Calculated properties

* rhombohedral hafnium tantalum carbide Hf2Ta3C5 (R-3m): PBEsol N(E) within ~0.2 eV of EF 0.277 states/eV per atom